r2SCAN run on Th2Al (I4/mcm) finished: formation energy = -0.26 eV/atom
r2SCAN run on lanthanum cobalt silicide La2Co3Si5 (Ibam, orthorhombic) finished: formation energy = -0.62 eV/atom
r2SCAN run on Ga-Al compound Ga5Al (P21/m, monoclinic) finished: formation energy = 0.09 eV/atom
r2SCAN run on Gd5Sn3O (I4/mcm) finished: formation energy = -1.40 eV/atom
r2SCAN run on SrAl3CmO7 (Cmm2, orthorhombic) finished: formation energy = -3.38 eV/atom
r2SCAN run on Ta-Mn-Rh-Ga compound TaMnRhGa (F-43m, cubic) finished: formation energy = -0.39 eV/atom
r2SCAN run on Sc2Mg2PdPt2Zn (P-4m2) finished: formation energy = -0.88 eV/atom
r2SCAN run on RbCaRu2O8 (P-3m1) finished: formation energy = -1.46 eV/atom